GaNbPt6 (space group P4/mmm)
functional: HSE06
remark: doubtful: it includes the strain energy of another functional's geometry
heat of formation: -0.7 eV atom⁻¹

FeNb9Ru2 (space group C2/m)
functional: PET-OMat-S (machine-learned potential)
bulk modulus K: 193 GPa

AsCuGeTe (space group R3m)
functional: r²SCAN
remark: metallic, and in good metals electrons carry most of the heat; the lattice part leaves out scattering by electrons, so may be too high
Wiedemann–Franz estimate of κe at T = 300 K: 15.00 W/(m·K)
lowest zone-centre optic mode frequency (negative when imaginary): 49.31 cm^-1
direction-averaged lattice contribution to the thermal conductivity at 300 K: 12.20 W/(m·K)
κL perpendicular to c at 300 K: 12.45 W/(m·K)
κL along the c axis at 300 K: 11.70 W/(m·K)
mean phonon thermal conductivity κph at 300 K, excluding phonon-isotope scattering: 12.60 W/(m·K)

TiVN (space group P3m1)
functional: r²SCAN
basal-plane resistivity scaling figure of merit (ρ0λ): 27.92 10⁻¹⁶ Ω m²
(ρλ)_c: 21.75 10⁻¹⁶ Ω m²

CaZnOS (space group P63mc), -0.75% uniaxial strain along [11-20]
functional: MACE-MPA-0 (machine-learned potential)
ΔE vs. the undeformed cell: 0.297 meV atom⁻¹
axial stress under uniaxial loading (tensile positive): -0.728 GPa

Ge3Hg4Si (space group Pmm2)
functional: HSE06
mean atomic volume: 27 Å3/atom

AtSSb (space group P2_1/m)
functional: HSE06
heat of formation: -0.4 eV atom⁻¹

Ge3SeS5 (space group R3)
functional: r2SCAN+D3(BJ)
remark: without LO-TO splitting
highest Γ-point phonon frequency: 388 cm^-1

MgLu2SnO6 (space group R-3)
functional: r2SCAN+D3(BJ)
mean atomic volume: 12 Å3/atom

HSnZr3 (space group Pm-3m)
functional: r²SCAN
N(E) within ~0.2 eV of EF: 1.008 states/eV per atom
directionally averaged bare plasma frequency: 3.682 eV
ρ × λ (directional average): 11.36 10⁻¹⁶ Ω m²

HfOSn (space group P3m1)
functional: r²SCAN
mean atomic volume: 21 Å3/atom

monoclinic nitrogen dioxide (space group P2_1/c), under 2 GPa pressure
functional: rVV10
computed minimum direct band gap: 2.393 eV

Cu5Pd3 (space group Cmmm)
functional: LDA
remark: doubtful
N(E) within ~0.2 eV of EF: 0.421 states/eV per atom

AlGa2 (space group C2/m)
functional: HSE06
heat of formation: 0.0 eV atom⁻¹

MoSi2-type AlAu2 (space group I4/mmm), uniaxial strain ∥ [110]: +1.6%, transverse dimensions constant
functional: PBEsol
remark: without LO-TO splitting
highest Γ-point phonon frequency: 200 cm^-1

La2SeF2Cl2 (space group R-3m), -1.2% uniaxial strain along [1-100]
functional: r2SCAN+D3(BJ)
remark: without LO-TO splitting
highest Γ-point phonon frequency: 333 cm^-1